Compound & Symmetry & Case & Method & Remark & Strain derivative of the formation energy in charge state 0 under tensile biaxial strain in the (001) plane [meV/%] & Strain derivative of the defect formation energy for uniaxial stress along [100] (tensile strain positive), charge state 0, minimum over defect orientations [meV/%] & Strain derivative of the defect formation energy for uniaxial stress along [100] (tensile strain positive), charge state 0, maximum over defect orientations [meV/%] \\
\hline
α-quartz SiO2 & P3221 & C on O's site next to Ge on Si's site, in its lowest form at each charge & DD-r2SCAN & the supercell may bias an open shell's anisotropy; not checked against measurements & -58 & -61 & -4 \\
α-alumina & R$\bar{3}$c, rhombohedral & C-La pair ($\mathrm{C_{Al}}$–$\mathrm{La_{Al}}$), ground-state configuration in each charge state & r²SCAN & the supercell may bias an open shell's anisotropy; not checked against measurements & -695 & -346 & -179 \\